DFT results

compound	space group	case	method	remark	result
InGaZnO4 (amorphous)	-	O atom (neighbours Zn at 1.93 Å (which has 4 O), Zn at 1.93 Å (4 O), Ga at 1.97 Å (5 O), In at 2.34 Å (6 O); 2.74 Å from the defect) at interstitial H (charge 0; as H on metal; nearest metals Zn at 1.8 Å, Zn at 2.3 Å, In at 3.2 Å, Ga at 3.2 Å and In at 3.3 Å)	HSE06 on r2SCAN geometries	a learned potential made the glass; the structure isn't a minimum in HSE06; this form is never the stable one in HSE06	¹⁷O isotropic hyperfine coupling constant -13.3 MHz; principal value of A(¹⁷O) with the smallest magnitude -5.4 MHz; intermediate-magnitude ¹⁷O A-tensor principal component -5.5 MHz; ¹⁷O hyperfine tensor eigenvalue of greatest magnitude -29.0 MHz
the gas-phase ligand exchange MoF6 + Al(CH3)2Cl → MoClF5 + Al(CH3)2F	-	-	transition-state theory with Eckart tunneling on PW6B95-D3(BJ)//ωB97X-D3(BJ)	not checked against measurements	common logarithm of the high-pressure limiting rate coefficient in cm³ molecule⁻¹ s⁻¹ at 100 °C -15.8; common logarithm of the high-pressure limiting rate coefficient in cm³ molecule⁻¹ s⁻¹ at 200 °C -15.5; common logarithm of the high-pressure limiting rate coefficient in cm³ molecule⁻¹ s⁻¹ at 300 °C -15.3; common logarithm of the high-pressure limiting rate coefficient in cm³ molecule⁻¹ s⁻¹ at 400 °C -15.2
Mo(110) (clean surface)	-	inhibitor layer of 3-hexyne (bound by hexyne → C6H9* + ½ H2), 1.54 nm² periodic slab, molecular surface concentration 0.7 nm⁻²	r2SCAN+rVV10	-	vdW surface coverage fraction 0.22; largest gap diameter 8.5 Å; mean vertical distance from the surface to the molecules' topmost atoms 4.7 Å
the product complex of the gas-phase ligand exchange MoOCl4 + Zn(C2H5)2 → MoO(C2H5)Cl3 + Zn(C2H5)Cl	-	singlet	ωB97X-V	-	net Hirshfeld charge on the first reactant moiety -0.25 e
wurtzite AlN with Mg on 25% of the cation sites and Ta on 12.5% of the cation sites	-	(0001) film at +1% biaxial strain, one quasi-random Al30Mg12Ta6N48 cell, uniform polarization reversal through the layered hexagonal structure	r2SCAN+rVV10	not checked against measurements	transition-state energy for polarization switching, relative to the initial polar state 161.3 meV per formula unit; energy of the switched state relative to the initial state, with the dopant sites unchanged -0.6 meV per formula unit; spontaneous polarization Ps (half the switched charge along c) 116.5 μC/cm²
gas-phase reaction MgPhCl → MgCl + Ph	-	-	a collision-limit estimate on ωB97M-V//PBE0-D3(BJ)	not checked against measurements	common logarithm of an upper bound on the high-pressure-limit rate constant in s⁻¹ at 200 °C -16.2; common logarithm of an upper bound on the high-pressure-limit rate constant in s⁻¹ at 300 °C -10.2; common logarithm of an upper bound on the high-pressure-limit rate constant in s⁻¹ at 400 °C -6.0
W(CO)6 on p(2×2)-O/Ru(0001), 0.25 ML O in hcp hollows	-	molecular adsorption, coverage 0.99 nm⁻²	r2SCAN+rVV10	at best metastable, as a reacted form is lower in r2SCAN+rVV10	surface distortion energy 0.97 eV; adsorbate contribution to the deformation energy 2.86 eV; adsorbate-surface interaction energy E_int at the adsorbed geometry -6.84 eV; nonlocal dispersion component of E_ads -1.16 eV
the gas-phase ion-pair formation e⁻ + RhHF2 → RhF2⁺ + H⁻ + e⁻	-	-	B2GP-PLYP-D3(BJ)//ωB97X-D3(BJ)	not checked against measurements	thermodynamic threshold energy at 0 K 12.23 eV
N on O's site in amorphous Ga-Zn oxide (Ga:Zn = 1:5)	-	mean over 3 sites with 1 Ga + 2 Zn around the replaced O	HSE06	a learned potential made the glass; not checked against measurements, and a related check on crystals missed; the RPA puts such levels lower in energy	(1-/1+) thermodynamic transition level below the conduction band edge 0.65 eV
gas-phase abstraction Pt(MeCp)(CH3)3 + CH3 → Pt(MeCp)(CH2)(CH3)2 + CH4	-	-	transition-state theory with Eckart tunneling on r2SCAN-D4//ωB97X-D3(BJ)	not checked against measurements	common logarithm of the high-pressure limiting rate coefficient in cm³ molecule⁻¹ s⁻¹ at 100 °C -17.3; common logarithm of the high-pressure limiting rate coefficient in cm³ molecule⁻¹ s⁻¹ at 200 °C -16.7; common logarithm of the high-pressure limiting rate coefficient in cm³ molecule⁻¹ s⁻¹ at 300 °C -16.2; common logarithm of the high-pressure limiting rate coefficient in cm³ molecule⁻¹ s⁻¹ at 400 °C -15.8
amorphous Si2N2O with 1.7 NH2, 3.4 OH and 3.4 NH per nm²	-	Mo(CO)6 adsorbed, 1.18 nm² cell	r2SCAN+rVV10	not checked against measurements; one patch of a glass that a learned potential made; the slab has a lower form	energy of molecular adsorption, with negative values meaning bound -0.63 eV
SiN:H (amorphous, H content 20 at.%, model Si44N62H26)	-	reaction Si-H + HF → Si-F + H2 of one molecule with one Si-H bond, at one 1.48 Å bond picked for a low transition state, with the attacked Si bonded to H at 1.48, N at 1.69, N at 1.72 and N at 1.78 Å, and the leaving H to 1 Si, with the molecule beside it, before it reacts	r2SCAN+rVV10	the glass is a bond-switching model	net charge on the attacked Si by Bader partitioning 3.00 e; Bader charge on the leaving H atom -0.68 e; net atomic charge of the molecule's F from Bader analysis -0.80 e; AIM charge on the hydrogen atom being transferred 0.70 e
gas-phase reaction Mo(OEt)4 → Mo(OH)(OEt)3 + C2H4	-	-	ωB97M(2)//PBE0-D3(BJ)	not checked against measurements	Δ‡H at 298 K (one step) 257.2 kJ mol⁻¹
wurtzite AlN	-	V(N) defect, charge +3, atom: Al with 4 N at 1.83 to 2.20 Å and 3 Al at 2.64 Å, 2.6 Å from the defect	PBEsol ΔSCF on r2SCAN geometries	such values missed their lab check, which had only other elements	Al 2p core-electron binding energy shift (ΔCEBE) relative to the pristine lattice 1.69 eV
(21-33) twin boundary in hafnium with the hexagonal close-packed structure	-	-	r2SCAN	may depend on the cell's size	largest interstitial void radius, measured to the nearest nucleus 2.39 Å
gaseous WH2F3⁻	-	singlet, anion of: trifluorodihydridotungsten	PBE0-D3(BJ)//ωB97X-D3(BJ)	a ground state's spin is unsure	singlet–triplet splitting ΔEST (triplet minus singlet, no ZPE) 0.03 eV
amorphous In-Ga-Zn oxide (In:Ga:Zn = 2:2:1)	-	O atom (bonded to 1 In, 2 Ga and 1 Zn; 3.81 Å from the defect) at interstitial H (charge +1; as a hydroxyl; nearest metals Ga at 2.5 Å, Ga at 2.5 Å, In at 2.6 Å, Ga at 2.7 Å and In at 3.1 Å)	r2SCAN	such values missed their lab check; a learned potential made the glass	¹⁷O QCC (C_Q) 3.56 MHz; EFG asymmetry parameter η 0.65
zinc-blende GaSb	F-43m	H on Sb's site, charge -2, H relaxed off the site, like an interstitial beside a vacancy, no free-carrier scattering, 1e20 defects/cm³	HSE06 (partly with r2SCAN force constants) + T-matrix and Boltzmann transport	the same calculation in r2SCAN missed its lab check on dopants that give free carriers; from a small supercell, whose images affect the defect strongly; rough, as an atom is too loosely held to be harmonic	lattice thermal conductivity κL at 300 K in the mass-only approximation for defect scattering 28.6 W/m·K
Nb(110) with 7.3×10¹⁴ cm⁻² F adsorbed on the terrace	-	etch step *NbF2 + *F → NbF3(g) (the Nb is an adatom, and takes F from the terrace), cell area 1.23 nm²	RPBE//r2SCAN+rVV10	not checked against measurements; a structure isn't fully relaxed	E_rxn to the adsorbed product (lowest-energy configuration found) 0.29 eV
two-atom system of uncharged P and Cu in free space	-	lowest state found, classical two-body scattering using the repulsive portion of V(R), COM collision energy	scalar-relativistic ωB97M-V	not checked against measurements	momentum-transfer cross section at 100 eV 2.90 Å²; momentum-transfer cross section at 300 eV 1.76 Å²; momentum-transfer cross section at 1000 eV 0.911 Å²; momentum-transfer cross section at 3000 eV 0.426 Å²
PdAsS	P213	r2SCAN structure	HSE06 + Boltzmann transport with a constant mean free path	not checked against measurements	three-axis average of the transverse orbital MR at a field-mean free path product of 100 T nm 2.2 %; three-axis average of the transverse orbital MR at a field-mean free path product of 1000 T nm 63 %; ordinary (orbital) longitudinal magnetoresistance averaged over three axes at a field–mean-free-path product of 100 T nm 0.77 %; ordinary (orbital) longitudinal magnetoresistance averaged over three axes at a field–mean-free-path product of 1000 T nm 16 %
displacement of 2 H2O from aqueous [Ga(C2H8N2)(H2O)4]³⁺ by one C2H8N2 to form [Ga(C2H8N2)2(H2O)2]³⁺	-	ligand, in any protonation state: ethylenediamine	ωB97M-V/SMD//B3LYP-D4 with 12 explicit outer waters	this method missed its lab check; the method's mean absolute error on like measurements is 1.8 log units; a structure keeps a stray imaginary mode	log K for binding at 25 °C 9.8; standard reaction free energy ΔG° at 25 °C -55.9 kJ mol⁻¹
Al(N(CH3)2)3 adsorbed on Al/Rh-terminated RhAl(110) precovered with 12.4 F per nm²	-	A = 1.77 nm²	r2SCAN+rVV10//rev-vdW-DF2	the same calculation in rev-vdW-DF2 missed its lab check on clean surfaces; the surface itself rearranges; the layer rearranges into a higher form than its reference, and a lower one may exist; an adsorbed state may be short-lived; the layer has a lower arrangement that the search missed; may include a further rebuilding of the surface; it binds differently on the clean surface	ΔE_ads relative to the clean surface (positive = weaker adsorption) -0.05 eV
monoclinic HfZrO4	Pc	Al(Zr)-N(O), ordered alloy, ground-state structure in each charge state	DD-r2SCAN	the supercell may bias an open shell's anisotropy; not checked against measurements	formation energy shift per percent of tensile biaxial (001) strain, q = +3, at EF = EV -62 meV/%; linear coefficient of E_f(ε) for uniaxial stress in the [100] direction, ε > 0 in tension, charge state +3, εF at the VBM -59 meV/%
CF2 adsorbed on the bare (110) facet of W	-	coverage 0.88 per nm², reacted: split into CF (on W) and F (on W), 1 C-F bond opened	vdW-DF2	the same calculation in r2SCAN+rVV10 missed its lab check; other products may be lower	reactive adsorption energy relative to the gas-phase molecule (negative = exothermic) -4.52 eV
ZrO2:Y (Pca2₁, 6.25% cation-site substitution, 1.56% of O sites vacant for charge balance)	-	uniform switching through the tetragonal structure, (001) film, ε_biax = 0%, one quasirandom Zr30Y2O63 cell	PBEsol	not checked against measurements	transition-state energy for polarization switching, relative to the initial polar state 31.4 meV per formula unit; energy of the switched state relative to the initial state, with the dopant sites unchanged 13.1 meV per formula unit; spontaneous polarization Ps (half the switched charge along c) 48.8 μC/cm²
amorphous 4:1:1 indium-gallium-zinc oxide	-	O atom (bonded to 2 In and 1 Ga; 3.75 Å from the defect) at interstitial H (charge +1; as a hydroxyl; nearest metals In at 2.6 Å, Zn at 2.6 Å, In at 2.7 Å, In at 2.8 Å and Ga at 3.2 Å)	r2SCAN	not checked against measurements; a learned potential made the glass; without the cell's charged background, about 0.2 eV higher per unit of positive charge; with the core hole its sign may differ	initial-state O 1s core-level shift (CLS) from the mean O binding energy in the defect-free film -0.34 eV; O 1s BE shift (initial state only, same atom, defective minus pristine) -0.01 eV
the gas-phase ion-pair formation e⁻ + V(O)Me2 → VMe2⁺ (rearranged) + O⁻ + e⁻	-	-	B2GP-PLYP-D3(BJ)//ωB97X-D3(BJ)	not checked against measurements	thermodynamic threshold energy at 0 K 11.88 eV
gas-phase reaction MoO2Cl → MoOCl + O	-	-	a collision-limit estimate on ωB97M-V//PBE0-D3(BJ) with Lindemann falloff	not checked against measurements	log10 of the upper limit to the rate constant in s⁻¹ at 300 °C in 100 Pa of N2 -39.5
amorphous 1:1:2 indium-gallium-zinc oxide	-	O atom (bonded to 2 In and 1 Ga at 1.84 to 2.22 Å), no defects, quench #4	r2SCAN	such values missed their lab check; a learned potential made the glass	¹⁷O QCC (C_Q) 4.12 MHz; EFG asymmetry parameter η 0.33
wurtzite CdS	P6_3mc	N(i) defect	HSE06	a lower state may be missing; a charge may not be stable; this method missed its lab check	(1+/2+) thermodynamic transition level above the valence band edge 0.09 eV; (1+/2+) thermodynamic transition level below the conduction band edge 2.13 eV
2H-WS2	P6_3/mmc	P(W) defect	r2SCAN+rVV10	-	phosphorus Bader net charge at a total defect charge of 0 0.60 e; phosphorus Bader net charge at a total defect charge of -1 0.60 e